DFT results

Pca2₁ HfO2, (111) layer biaxially strained by 0%
functional: r2SCAN+rVV10
remark: not checked against measurements
average clamped static dielectric constant: 20.9
static relative permittivity ε_r along the film normal at constant strain: 21.0
mean electronic dielectric constant: 4.73
ε_a at fixed strain (static, long axis): 18.7
strain-clamped static dielectric constant ε_bb: 22.8
ε_cc(0) at fixed strain, c being the polar axis: 21.3